Calculated properties

When Pmc21 MgZnO₂ doped with 2.6×10^21 cm^-3 Ge on Mg sites (12.5% substitution) (ordered alloy supercell, periodic charge-neutral doping, pristine r2SCAN lattice constants, SOC not included) is calculated with TASK on r²SCAN geometries (remark: not checked against measurements; the host is distorted throughout the cell; the valence band edge is ill-defined), the calculated band center of the second-lowest in-gap dopant band relative to E_VBM is 1.44 eV, the calculated onset of the second-lowest impurity band in the band gap above the VBM is 1.16 eV, the calculated top of the second-lowest impurity band in the band gap, measured from the valence band maximum is 1.55 eV, the occupation fraction of the 2nd-lowest gap-state impurity band is 100 %, the fraction of the second-lowest impurity band in the gap localized on Ge is 31 % and the fraction on the neighbours of Ge of the second-lowest impurity band in the gap is 54 %.